First-principles data

HSE gives orthorhombic RuTe₂ a calculated minimum direct band gap of 1.70 eV, a calculated fundamental gap including spin–orbit effects of 0.97 eV and a calculated lowest direct bandgap including spin-orbit interaction of 1.62 eV. Experiment gives RuTe2 (phase not stated) a band gap of 0.25 eV.
r²SCAN predicts that SrAlSi (space group P63/mmc) has a number of 3p electrons per aluminum atom in filled states of 2.5, a barycentre of the filled part of the Al 3p band referenced to the Fermi energy of -3.18 eV, a number of 3p electrons per silicon atom in filled states of 3.5 and a barycentre of the filled part of the Si 3p band referenced to the Fermi energy of -2.98 eV.
r2SCAN+U+rVV10 predicts that RbTl2TiBr6 (space group P-1) has a m*h (6° off [110]) of 1.7 m0, a m*h (6° off [11̄0]) of 2.8 m0 and an effective mass of holes at 6° to the ab-plane normal of 14 m0.
r2SCAN+rVV10 gives C₉H₁₃FN₆O₃ (space group P1̄) a formation energy from the elements of -0.42 eV/atom.